Simulation summary

[transition-state theory on optB88-vdW//r2SCAN+rVV10] clean Ru(0001), reaction Si(OH)(OtBu)3 → Si(OH)(OtBu)2* + OtBu* (Si(OH)(OtBu)3 = tris(tert-butoxy)(hydroxy)silane), 10 Pa gas pressure, 1.01 nm² cell (remark: r2SCAN+rVV10 missed its lab check on sticking probabilities; crowded by its periodic images): log10 of the first-order rate constant for reaction of the adsorbed species, in s⁻¹, at 250 °C = 4.7
[transition-state theory on HSE06-D3(BJ)//r2SCAN+rVV10] a-Al2O3 with an OH site density of 7.2 sites/nm², reaction [C5H7O2]* + AlMe2(OiPr) → Me* + [C5H7O2]AlMe(OiPr)* (AlMe2(OiPr) = isopropoxodimethylaluminium) at a full inhibitor layer of acetylacetone (enol) (bound by Hacac + OH* → C5H7O2* + H2O; 3.6 per nm²), less one molecule per cell,, 10 Pa gas pressure, 1.11 nm² cell (remark: not checked against measurements; a higher saddle may lie on the way; one patch of a glass that a learned potential made; the slab has a lower form; with estimated vibrations): log10 of the first-order rate constant for reaction of the adsorbed species, in s⁻¹, at 250 °C = -0.2
[transition-state theory on optB88-vdW//r2SCAN+rVV10] bare Mo(110), reaction RuCpEt(CO)2 → Ru(C5H5)Et(CO)* + CO* (RuCpEt(CO)2 = dicarbonyl(cyclopentadienyl)(ethyl)ruthenium), 1.12 nm² cell, gas at 10 Pa (remark: r2SCAN+rVV10 missed its lab check on sticking probabilities): log10 of the first-order rate constant for reaction of the adsorbed species, in s⁻¹, at 250 °C = 12.1
[transition-state theory on optB88-vdW//r2SCAN+rVV10] amorphous Si3N4 with surface densities of 4.3 NH2 and 4.3 NH per nm², reaction N-[C4H8O]* + HfCp2Me2 → N-Hf(C5H5)2Me* + [C4H8O]Me* (HfCp2Me2 = bis(cyclopentadienyl)dimethylhafnium) at a full inhibitor layer of butanal (bound by butanal → C4H8O*; 0.9 per nm²), 10 Pa gas pressure, 1.16 nm² cell (remark: not checked against measurements; a structure isn't fully relaxed; from a constrained structure, not a true saddle; its edge-sharing tetrahedra may be unusually reactive; one patch of a glass that a learned potential made; the slab has a lower form; with estimated vibrations): log10 of the first-order rate constant for reaction of the adsorbed species, in s⁻¹, at 250 °C = -32.0
[transition-state theory on HSE06-D3(BJ)//r2SCAN+rVV10] a-SiO2 with an OH site density of 4.1 sites/nm², reaction [C5H9O2]* + Hf(NMe2)4 → NMe2* + [C5H9O2]Hf(NMe2)3 (Hf(NMe2)4 = tetrakis(dimethylamido)hafnium) at a full inhibitor layer of pivalic acid (bound by tBuCOOH + OH* → C5H9O2* + H2O; 2.8 per nm²), 10 Pa gas pressure, 1.45 nm² cell (remark: not checked against measurements; an unconfirmed saddle; one patch of a glass that a learned potential made; the slab has a lower form; with estimated vibrations): log10 of the first-order rate constant for reaction of the adsorbed species, in s⁻¹, at 250 °C = -10.8
[transition-state theory on optB88-vdW//r2SCAN+rVV10] amorphous HfO2 with 6.7 OH per nm², reaction O-H* + HfCpCl3 → O-HfCl3* + CpH (HfCpCl3 = trichloro(cyclopentadienyl)hafnium) at a full inhibitor layer of bis(dimethylamino)dimethylsilane (bound by SiMe2(NMe2)2 + H* → SiC4H12N* + C2H7N; 1.7 per nm²), 1.19 nm² cell, gas at 10 Pa (remark: not checked against measurements; one patch of a glass that a learned potential made; with estimated vibrations): log10 of the first-order rate constant for reaction of the adsorbed species, in s⁻¹, at 250 °C = 0.9
[transition-state theory on optB88-vdW//r2SCAN+rVV10] hydroxylated m-ZrO2(-111), bridging OH coverage 4.5 nm⁻², reaction O-H* + Ru(EtCp)2 → O-Ru(EtCp)* + EtCpH (Ru(EtCp)2 = bis(ethylcyclopentadienyl)ruthenium) at a full inhibitor layer of bis(dimethylamino)dimethylsilane (bound by SiMe2(NMe2)2 + H* → SiC4H12N* + C2H7N; 2.3 per nm²), 10 Pa gas pressure, 1.33 nm² cell (remark: not checked against measurements; from a constrained structure, not a true saddle; the reference layer relaxed to a lower form; with estimated vibrations): log10 of the first-order rate constant for reaction of the adsorbed species, in s⁻¹, at 250 °C = -52.5
[transition-state theory on optB88-vdW//r2SCAN+rVV10] clean Cu(111), reaction tBuCOOH → C5H9O2* + H* (by C-H scission; tBuCOOH = pivalic acid), 10 Pa gas pressure, 0.88 nm² cell (remark: r2SCAN+rVV10 missed its lab check on sticking probabilities; with estimated vibrations): log10 of the first-order rate constant for reaction of the adsorbed species, in s⁻¹, at 250 °C = -2.4